First-principles data

crystal & symmetry & case & method & remark & result \\
\hline
a free-standing (101) film of 6 cation layers cut from rutile (P42/mnm) GeO2 & - & 2×1 cell, with 1 × (3 O replaced by 2 N) on each face per 46 Å² cell & r2SCAN+rVV10 & not checked against measurements & mean bond length of N bound to 4 cations inside the film 1.96 angstrom; mean net atomic charge (Bader) of N with 4 nearest-neighbour cations, film interior -1.53 e \\
TiO2(001) (anatase, hydroxylated, terminal OH at 4.7 nm⁻²) & - & Ti atom (in C3H9O3Ti; bonded to 3 O, and to 2 O of the surface) of the adsorbed product of the step O-H* + Ti(OMe)4 → O-Ti(OMe)3* + MeOH, adsorbate coverage of 0.78 per nm² & r2SCAN ΔSCF on r2SCAN+rVV10 geometries & not checked against measurements; the real surface's full reconstruction is left out; the product may have lower forms; less sure for a transition metal in a compound & core-level Ti 2p3/2 binding-energy shift (relative to Ti bonded to 4 O in gaseous Ti(OMe)4) 0.42 eV; initial-state part of the Ti 2p3/2 shift (relative to Ti bonded to 4 O in gaseous Ti(OMe)4) 1.73 eV; final-state (screening) part of the Ti 2p3/2 shift (relative to Ti bonded to 4 O in gaseous Ti(OMe)4) -1.31 eV \\
reactant complex of the gas-phase abstraction Ru(cymene)(tmm) + CH3 → Ru(cyclo[C(CH(CH3)2)CHCHC(CH2)CHCH])(tmm) + CH4 & - & doublet; cymene: p-cymene, tmm: trimethylenemethane & PW6B95-D3(BJ)//ωB97X-D3(BJ) & not checked against measurements & enthalpy at 298 K with respect to the infinitely separated reactants -5.6 kJ/mol \\
1T-ZrS2 monolayer, free-standing, with one top-side S point vacancy and one Sr atom & - & adatom site after deposition from below & r2SCAN+rVV10 & - & Bader partial charge of strontium 1.57 e; Sr magnetic moment (Hirshfeld) 0.03 Bohr magnetons; total spin moment M_tot 2 Bohr magnetons; distance of closest approach between Sr and S atoms 2.75 angstrom \\
initially bare Ge(100), with buckled dimers (p(2×2)), then modified (added HF: 1.6 per nm²) & - & recoil ejection of H from the surface, kick along the outward normal to the H atom, which has 1 H-Ge bond to the surface and lies 0.15 Å below the highest atom, 1.28 nm² cell at 0 K & r2SCAN molecular dynamics & not checked against measurements & estimated kinetic energy remaining in the outward motion of H once free of the surface, given a recoil of 3.278 eV 0.08 eV; estimated kinetic energy remaining in the outward motion of H once free of the surface, given a recoil of 4.693 eV 1.52 eV \\
amorphous oxide of Ga and Zn in the atomic ratio 1:5 & - & O atom (neighbours Zn at 1.87 Å (which has 3 O), Zn at 1.89 Å (4 O), Zn at 1.89 Å (4 O), Zn at 2.20 Å (5 O); 3.66 Å from the defect) at an O vacancy (charge +2; the missing O was bonded to 4 Zn; nearest metals Zn at 2.3 Å, Zn at 2.4 Å, Zn at 2.6 Å, Zn at 3.3 Å and Zn at 3.4 Å) & r2SCAN meta-GGA & not checked against measurements; a learned potential made the glass; without the cell's charged background, about 0.2 eV higher per unit of positive charge; with the core hole its sign may differ & O 1s binding energy shift without final-state effects, relative to the O average in the defect-free film 0.53 eV; O 1s binding energy shift without final-state effects, relative to the same atom in the absence of the defect 0.58 eV \\
amorphous In-Zn oxide (In:Zn = 5:1) & - & In atom (bonded to 5 O; 3.24 Å from the defect) at an O vacancy holding two H (charge +2; as one H on metal and a hydroxyl; the missing O was bonded to 2 In and 1 Zn; nearest metals Zn at 1.9 Å, In at 2.3 Å, In at 2.5 Å, Zn at 2.7 Å and In at 3.4 Å) & HSE06 on r2SCAN geometries & such values missed their lab check, which had only other elements; a learned potential made the glass & QCC C_Q for In-115 -183 MHz \\
RuCl2(CO)3 adsorbed on Zn-precovered Ru(0001) with 15.7 Zn atoms per nm² & - & periodic surface cell of 1.59 square nanometres & rev-vdW-DF2 & this method missed its lab check on clean surfaces; it may split as it lands; an adsorbed state may be short-lived; the clean surface's cell may differ in width & coverage-induced change in adsorption energy from the clean surface (positive if weaker) 2.63 eV \\
monoclinic HfO2 & P2_1/c, no. 14 & Zr on the Hf site neighboring C on the O site (ZrHf–CO), charge +1, spin 1/2, on the O site with 3 Hf at a mean 2.08 Å, about C1 symmetry, nucleus: C with 1 O at 1.45 Å, 1 Zr at 2.14 Å and 1 Hf at 2.21 Å, part of the defect and with the most spin & r2SCAN on HSE06 geometries & in a test radical the isotropic part was over 25% off the all-electron value & A_iso(¹³C) 162 MHz; dipolar ¹³C hyperfine coupling constant T (A∥ = a_iso + 2T) 65.3 MHz \\
InSb (F-43m) at a substitutional Hg doping level of 4.5×10²⁰ cm⁻³ (In-site dopant fraction x = 3.12%) & - & periodic impurity array (q = 0), undoped r2SCAN+rVV10 latt. params., w/o SOC & r2SCAN meta-GGA & not checked against measurements & Fermi velocity relative to that of the undoped band, corrected for supercell zone folding 1; band-unfolding weight on the Fermi surface 93 %; Hg contribution to the band at the Fermi level 2.4 %; pre-doping band weight on the replaced atom at E_F 0.7 % \\
IrSi & Pnma, no. 62 & Ca impurity, element-rich limits at μ_i = μ_i(pure element) or where a vacancy formation energy reaches zero, other compounds neglected & PBEsol on r2SCAN geometries & the same calculation in r2SCAN missed its lab check; may not be converged with the cell's size; this route is in doubt & activation energy for Si-vacancy-mediated diffusion at equilibrium under Ir-rich conditions, referenced to the most stable site 2.72 eV; activation energy for Si-vacancy-mediated diffusion at equilibrium under Si-rich conditions, referenced to the most stable site 6.57 eV \\
ordered Hf0.5Zr0.5O2 & Pc, no. 7 & vacancy on the O sublattice neighboring La on the Hf site (VO–LaHf), polar orthorhombic phase, Hf and Zr in alternate (001) planes, charge +2, spin 1/2, on the O site with 2 Hf and 1 Zr at a mean 2.11 Å, about C1 symmetry, nucleus: Zr with 7 O at 2.05 to 2.23 Å, 3.16 Å from the atom with the most spin & HSE06 hybrid DFT & the defect's images may have set the spin's place; the isotropic part lacks core polarization & axial hyperfine parameter b of ⁹¹Zr (defined by A∥ = a + 2b) -0.31 MHz \\